Simulation summary

- Ir3Sn4 (R-3m): rev-vdW-DF2 DOS within ~0.2 eV of EF 0.416 states/eV per atom
- AuIrTi (C2/m, #12): optB88-vdW DOS within ~0.2 eV of EF 0.643 states/eV per atom
- Nb₃Ta₄(0001) slab (R-3m, #166), 6.6 Å film: DFT-PBEsol DOS within ~0.2 eV of EF 1.036 states/eV per atom
- MoTi₄(100) slab (I4/m, #87), 7.2 Å film: HISS DOS within ~0.2 eV of EF 0.801 states/eV per atom
- AlZr₃N, (110)-oriented slab, about 10 Å thick, with Zn for the outermost Al: DFT (r2SCAN) DOS within ~0.2 eV of EF 0.812 states/eV per atom
- Ti2MoGe2 (P4/mbm), (100) surface, 13.2 Å film: DFT-PBEsol DOS within ~0.2 eV of EF 0.711 states/eV per atom
- SnNi₃Pt₄(100) slab (I4/mmm, #139), 5.8 Å film: DFT (r2SCAN) DOS within ~0.2 eV of EF 0.794 states/eV per atom, spin polarization near EF -49.21 %, largest local spin magnetic moment μ_spin 1.062 Bohr magnetons
- La, (0001)-oriented slab, about 15 Å thick: DFT-PBEsol DOS within ~0.2 eV of EF 2.436 states/eV per atom
- Pt₃Co, (111)-oriented slab, about 11 Å thick, with Fe for the outermost Co: DFT (LDA) DOS within ~0.2 eV of EF 1.445 states/eV per atom, spin polarization near EF -38.84 %, largest local spin magnetic moment μ_spin 3.229 Bohr magnetons
- RhCaP(100) slab (I4₁md, #109), 8.2 Å film: r²SCAN+SOC DOS within ~0.2 eV of EF 0.479 states/eV per atom
- ZnAuPd₂, (110)-oriented slab, about 9 Å thick, with Mg for the outermost Au: DFT-PBEsol DOS within ~0.2 eV of EF 0.369 states/eV per atom
- Nb3WMo2 (Cmmm), (100) surface, 6.8 Å film: hybrid DFT (HSE06) DOS within ~0.2 eV of EF 0.872 states/eV per atom
- GaMnNi₂(100) slab (I4/mmm, #139), 5.6 Å film: DFT (r2SCAN) DOS within ~0.2 eV of EF 0.591 states/eV per atom, spin polarization near EF -21.77 %, largest local spin magnetic moment μ_spin 4.104 Bohr magnetons
- Sc₆Te₂Se(010) slab (C2/m, #12), 7.6 Å film: r²SCAN+SOC DOS within ~0.2 eV of EF 0.999 states/eV per atom
- CaCo2Sb2 (I4/mmm), (101) surface, 11.8 Å film: DFT (r2SCAN) DOS within ~0.2 eV of EF 0.432 states/eV per atom, spin polarization near EF 7.42 %, largest local spin magnetic moment μ_spin 1.849 Bohr magnetons
- HfCoSi (Pnma), (001) surface, 14.0 Å film: DFT (r2SCAN) DOS within ~0.2 eV of EF 0.776 states/eV per atom